| Formula | Space group | Theory | Result |
|---|---|---|---|
| NaBrO2 | P21/c | r2SCAN | density 3.33 g/cm³; energy above competing phases 323 meV/atom; cohesive energy 2.60 eV/atom |
| SrPtSi | P213 | r2SCAN | density 7.48 g/cm³; energy above competing phases -153 meV/atom; cohesive energy 5.14 eV/atom; states at Fermi level 0.17 per eV per atom |
| Au₁₅Ag₄₀Pt | P1, triclinic | r2SCAN | density 12.77 g/cm³; energy above competing phases 13 meV/atom; cohesive energy 3.12 eV/atom; states at Fermi level 0.26 per eV per atom |
| VBiCa₂O₆ | Cmc2₁, orthorhombic | r2SCAN+rVV10 | density 5.02 g/cm³; energy above competing phases -41 meV/atom; cohesive energy 5.65 eV/atom |
| InY₃O₆ | R-3, rhombohedral | r2SCAN+rVV10 | density 5.52 g/cm³; energy above competing phases 9 meV/atom; cohesive energy 6.69 eV/atom |
| Ba(VO)2(PO4)2 | Cc | r2SCAN+U | density 4.19 g/cm³; energy above competing phases 29 meV/atom |
| SnHfTe₄ | Cmc2₁, orthorhombic | rev-vdW-DF2 | density 7.11 g/cm³; energy above competing phases 43 meV/atom |
| Ni₃MgSi₂ | C2/m, monoclinic | r2SCAN | density 5.52 g/cm³; energy above competing phases 58 meV/atom; cohesive energy 4.61 eV/atom; states at Fermi level 0.43 per eV per atom |